First-principles data

1. Li3ZnGa6 (space group R-3m): r²SCAN+rVV10 ρ 4.90 g cm⁻³, cohesive energy per atom 2.72 eV atom⁻¹, D(E_F) 0.031 per eV per atom
2. ZrTi6Sn4 (space group P6_3/mmc): r²SCAN+rVV10 E_form -0.42 eV atom⁻¹
3. CrSi (space group P213): r²SCAN ρ 5.39 g cm⁻³, energy above the lowest-energy combination of other phases 69 meV/atom, cohesive energy per atom 4.24 eV atom⁻¹, D(E_F) 0.39 per eV per atom; vs experiment: density 5.44 g/cm³ (FeSi type)
4. Pr5Eu (space group Cmmm), (010) surface: RPBE H adsorption energy (RPBE) -0.65 eV